ordered Ga0.5Al0.5N (P-4m2), external pressure of 10 GPa by DFT-HSE06 -> calculated E_gap 4.4 eV
Na2SiSeO6 (R3) by DFT-r2SCAN -> CBM effective mass 0.67 m_0
Pb3GeSSe3 (Cm) by DFT-HSE06 -> calculated E_gap 1.0 eV
SrAlPd2Ga (I-4m2), in the SrMgPd2Ga lattice by DFT-r2SCAN -> electron-phonon resistivity at 300 K 13 uOhm cm
InAl4P4Sb (R3m) by DFT-r2SCAN -> volume 23 Å³ per atom
SrLa (P-3m1) by DFT-PBEsol -> electronic density of states near the Fermi level (within about 0.2 eV) 1.406 states/eV per atom, polycrystalline shear modulus in the Voigt-Reuss-Hill approximation 9.50 GPa, E_Hill 24.56 GPa, elastic constant C11 36.11 GPa, elastic constant C12 17.76 GPa, elastic constant C13 7.06 GPa
AlB2N3 (Cm), biaxially strained by +1% in the (001) plane by rev-vdW-DF2 -> volume 9 Å³ per atom
SrZn5 (P6/mmm) by DFT-HSE06 (remark: without LO-TO splitting) -> highest optical phonon frequency at Γ 188 1/cm